crystal; symmetry; system; functional; remark; energy of formation [eV/atom]
Ti2Pt2In intermetallic; P4/mbm, tetragonal; -; LDA; -; -0.80
BaBiO6Sb; P312, trigonal; -; r2SCAN; -; -1.83
TiMnPd6 intermetallic; P4/mmm, tetragonal; -; r2SCAN; -; -0.54
MnN; I4/mmm; -; WC; doubtful: it includes the strain energy of another functional's geometry; -0.63
C2Mo4PSi; P-6m2, hexagonal; -; RPA@r2SCAN; -; -0.15
strontium silver germanide SrAg4Ge3; P4/mmm, tetragonal; -; LAK; doubtful: it includes the strain energy of another functional's geometry; -0.04
hafnium zirconium selenide HfZr2Se6; P-31m, trigonal; ordered, space group P-31m, 33% unlike pairs; SG4; doubtful: it includes the strain energy of another functional's geometry; -1.33
LiZn2SbSe4; I-42m; -; LDA; doubtful: it includes the strain energy of another functional's geometry; -0.51
Al2Ga2NP3; P3m1, trigonal; -; PET-OMat-S (machine-learned potential); -; -0.45
hafnium vanadium oxide HfV3O8; C2/m, monoclinic; -; LDA; doubtful: it includes the strain energy of another functional's geometry; -2.90
YIr2B2; Fddd; -; PBEsol; -; -0.74
Zr2Ir intermetallic; I4/mcm, tetragonal; -; PET-OMAD-S (machine-learned potential); -; -0.66
Fe5Co intermetallic; P2/m, monoclinic; -; PBEsol; -; 0.00
CHfO8Si2; P3, trigonal; -; PBEsol; -; -2.31
zinc aluminum tin oxide ZnAl2SnO6; R3, rhombohedral; ordered, space group R3, 77% unlike pairs; HSE06; -; -2.35
MnNi2Mg3 intermetallic; P4/mmm, tetragonal; -; HSE06; "not the ground state; doubtful: it relaxed to a cell whose proportions differ from the given one's by over 8%"; -0.08
ordered Cs2Cd0.5Zn0.5Sn; C2/m, monoclinic; -; LDA; doubtful: it includes the strain energy of another functional's geometry; -0.20
calcium tin telluride Ca4SnTe5; I4/mmm, tetragonal; -; PET-MAD-S 1.6 (machine-learned potential); -; -1.60
La2Pd2Tl intermetallic; P4/mbm, tetragonal; -; OFR2; doubtful: it includes the strain energy of another functional's geometry; -0.80
BrCsF6; R-3m, rhombohedral; -; r2SCAN; -; -1.63
titanium tantalum oxide TiTaO4; P21/c, monoclinic; -; MACE-MPA-0 (machine-learned potential); -; -3.02
sodium yttrium cobalt oxide NaYCo4O8; F-43m, cubic; -; r2SCAN; -; -1.80
MgPtGa intermetallic; I4mm, tetragonal; -; SCAN+rVV10; -; -0.75
sodium scandium telluride NaScTe2; R-3m, rhombohedral; -; PBEsol; -; -1.18